DFT results

With DFT-PBEsol, we obtain for HgBiS2 (space group P3m1) an electronic density of states near the Fermi level (within about 0.2 eV) of 0.540 states/eV per atom and a Fermi-surface average of vF of 3.259 10⁵ m/s. Calculations on L12 FeNi3 (space group #221) with EAM (force field) yield a structural energy difference relative to the R-3m form of -104.2 meV/atom. Calculations on α-N4Si3 ((0001) plane strained biaxially by +0.8%) with GFN1-xTB (tight binding) yield an orientationally averaged effective hole mass (harmonic average) of 2.513 m_e, a strain-induced change in total energy of 1.591 meV/atom and a half-trace of the in-plane stress tensor (compression negative) of 2.804 GPa. Calculations on CoNiSi4 (space group #166) (uniaxial [0001] strain of -2.4%) with PET-MAD-S 1.6 (machine-learned potential) yield a strain-induced change in total energy of 6.338 meV/atom and an applied uniaxial stress (σ > 0 for tension) of -6.762 GPa.